First-principles data

crystal  symmetry  functional  result
SrZr4(PO4)6  R-3  r2SCAN  298 K rms displacement ⟨u_c²⟩^(1/2) of strontium atoms 0.071 angstrom; r.m.s. amplitude of thermal vibration of Sr transverse to the c-axis at T = 298 K 0.214 angstrom; 298 K rms displacement ⟨u_c²⟩^(1/2) of zirconium atoms 0.065 angstrom; r.m.s. amplitude of thermal vibration of Zr transverse to the c-axis at T = 298 K 0.073 angstrom; 298 K rms displacement ⟨u_c²⟩^(1/2) of phosphorus atoms 0.079 angstrom; r.m.s. amplitude of thermal vibration of P transverse to the c-axis at T = 298 K 0.074 angstrom
magnesium selenide (MgSe)  P63/m, No. 176  r2SCAN+rVV10  298 K rms displacement ⟨u_c²⟩^(1/2) of magnesium atoms 0.133 angstrom; r.m.s. amplitude of thermal vibration of Mg transverse to the c-axis at T = 298 K 0.143 angstrom; 298 K rms displacement ⟨u_c²⟩^(1/2) of selenium atoms 0.126 angstrom; r.m.s. amplitude of thermal vibration of Se transverse to the c-axis at T = 298 K 0.144 angstrom
NiCr5S8  P2/m, No. 10  r2SCAN  rms vibrational amplitude of Ni in the a direction at 298 K 0.100 angstrom; b-axis RMS displacement of Ni at 298 K 0.094 angstrom; 298 K rms displacement ⟨u_c²⟩^(1/2) of nickel atoms 0.084 angstrom; rms vibrational amplitude of Cr in the a direction at 298 K 0.073 angstrom; b-axis RMS displacement of Cr at 298 K 0.073 angstrom; 298 K rms displacement ⟨u_c²⟩^(1/2) of chromium atoms 0.074 angstrom
ordered Ba0.5Sr0.5Fe2O4  P-31m, No. 162  r2SCAN+U  298 K rms displacement ⟨u_c²⟩^(1/2) of barium atoms 0.097 angstrom; r.m.s. amplitude of thermal vibration of Ba transverse to the c-axis at T = 298 K 0.129 angstrom; 298 K rms displacement ⟨u_c²⟩^(1/2) of strontium atoms 0.074 angstrom; r.m.s. amplitude of thermal vibration of Sr transverse to the c-axis at T = 298 K 0.094 angstrom; 298 K rms displacement ⟨u_c²⟩^(1/2) of iron atoms 0.085 angstrom; r.m.s. amplitude of thermal vibration of Fe transverse to the c-axis at T = 298 K 0.080 angstrom
CrGeVO6  P42nm, No. 102  r2SCAN+U  298 K rms displacement ⟨u_c²⟩^(1/2) of oxygen atoms 0.060 angstrom; r.m.s. amplitude of thermal vibration of O transverse to the c-axis at T = 298 K 0.069 angstrom
CsPr2Ag3Te5  Cmcm  r2SCAN+rVV10  rms vibrational amplitude of Pr in the a direction at 298 K 0.104 angstrom; b-axis RMS displacement of Pr at 298 K 0.118 angstrom; 298 K rms displacement ⟨u_c²⟩^(1/2) of praseodymium atoms 0.104 angstrom; rms vibrational amplitude of Te in the a direction at 298 K 0.110 angstrom; b-axis RMS displacement of Te at 298 K 0.112 angstrom; 298 K rms displacement ⟨u_c²⟩^(1/2) of tellurium atoms 0.108 angstrom
Tb3WO6(BO3)  P63, No. 173  r2SCAN  298 K rms displacement ⟨u_c²⟩^(1/2) of oxygen atoms 0.082 angstrom; r.m.s. amplitude of thermal vibration of O transverse to the c-axis at T = 298 K 0.083 angstrom
ordered AgAlSe0.5S1.5  C2, No. 5  r2SCAN  rms vibrational amplitude of Se in the a direction at 298 K 0.137 angstrom; b-axis RMS displacement of Se at 298 K 0.108 angstrom; 298 K rms displacement ⟨u_c²⟩^(1/2) of selenium atoms 0.113 angstrom; rms vibrational amplitude of S in the a direction at 298 K 0.112 angstrom; b-axis RMS displacement of S at 298 K 0.110 angstrom; 298 K rms displacement ⟨u_c²⟩^(1/2) of sulfur atoms 0.110 angstrom
SrCu2Ga  R-3m, No. 166  r2SCAN  298 K rms displacement ⟨u_c²⟩^(1/2) of strontium atoms 0.108 angstrom; r.m.s. amplitude of thermal vibration of Sr transverse to the c-axis at T = 298 K 0.123 angstrom; 298 K rms displacement ⟨u_c²⟩^(1/2) of copper atoms 0.120 angstrom; r.m.s. amplitude of thermal vibration of Cu transverse to the c-axis at T = 298 K 0.088 angstrom; 298 K rms displacement ⟨u_c²⟩^(1/2) of gallium atoms 0.160 angstrom; r.m.s. amplitude of thermal vibration of Ga transverse to the c-axis at T = 298 K 0.081 angstrom
lithium sulfocyanate (LiSCN)  Pnma, No. 62  r2SCAN+rVV10  rms vibrational amplitude of N in the a direction at 298 K 0.134 angstrom; b-axis RMS displacement of N at 298 K 0.177 angstrom; 298 K rms displacement ⟨u_c²⟩^(1/2) of nitrogen atoms 0.122 angstrom; rms vibrational amplitude of S in the a direction at 298 K 0.128 angstrom; b-axis RMS displacement of S at 298 K 0.150 angstrom; 298 K rms displacement ⟨u_c²⟩^(1/2) of sulfur atoms 0.117 angstrom
Ca3InP3  Pnma, No. 62  r2SCAN  rms vibrational amplitude of P in the a direction at 298 K 0.093 angstrom; b-axis RMS displacement of P at 298 K 0.088 angstrom; 298 K rms displacement ⟨u_c²⟩^(1/2) of phosphorus atoms 0.103 angstrom
Y2O2(O2)  C2/m, No. 12  r2SCAN  rms vibrational amplitude of Y in the a direction at 298 K 0.069 angstrom; b-axis RMS displacement of Y at 298 K 0.063 angstrom; 298 K rms displacement ⟨u_c²⟩^(1/2) of yttrium atoms 0.063 angstrom; rms vibrational amplitude of O in the a direction at 298 K 0.077 angstrom; b-axis RMS displacement of O at 298 K 0.078 angstrom; 298 K rms displacement ⟨u_c²⟩^(1/2) of oxygen atoms 0.078 angstrom